r2SCAN run on melt-quenched amorphous InGaZnO4 (quench rate 270 K/ps), O atom (bonded to 1 In, 1 Ga and 2 Zn; 3.79 Å from the defect) at an O vacancy holding two H (charge 0; as two H on metals; the missing O was bonded to 2 In and 2 Zn; nearest metals Zn at 1.8 Å, Zn at 2.0 Å, In at 2.2 Å, Ga at 3.4 Å and Ga at 3.5 Å) (remark: such values missed their lab check; a learned potential made the glass; includes a lasting rearrangement of the glass) finished: quadrupole coupling C_Q of ¹⁷O = 1.02 MHz, field-gradient asymmetry η = 0.47